First-principles data

Ti-substituted Pbca Hf0.75Zr0.25O2 (antipolar orthorhombic), Ti/(all cations) = 6.25%, zero pressure, one Hf23Zr7Ti2O64 SQS / r²SCAN+rVV10 / effective coordination number of Ti: 6.4 / mean bond length of Ti: 2.043 Å / effective coordination number of Hf: 6.9 / mean bond length of Hf: 2.132 Å / effective coordination number of Zr: 6.9 / mean bond length of Zr: 2.144 Å
Ruddlesden-Popper form of Ba4Ti3O10, (001) film, -2% biaxial strain, Fmm2 / r²SCAN+rVV10 (remark: not checked against measurements) / effective coordination number of Ti: 5.9 / largest displacement of Ti from its ideal site: 0.06 Å / largest displacement of O from its ideal site: 0.12 Å